Within MACE-MPA-0 (machine-learned potential), the (110) surface of Ru-Rh-Al compound RuRhAl2 in Fm-3m (6.3 Å thick) is found to have a specific surface energy of 2.25 J m-2.
Within SevenNet-0 (machine-learned potential), a neutral missing O atom (next to 3 Y) in BaY2O4 (barium yttrium oxide) in Cmcm (28-atom simulation cell, with respect to the elemental phases) is found to have a formation enthalpy of 6.32 eV.
Neutral O in an interstitial position in ordered Hf0.5Zr0.5Au in P4mm (32-atom simulation cell) was studied in DFT (PBEsol), where its DOS within ~0.4 eV of EF equals 0.484 states/eV per atom.
The (100) surface of Li2CN2 in I4/mmm (7.3 Å film) was studied in DFT-LDA, where its electron affinity equals 1.61 eV.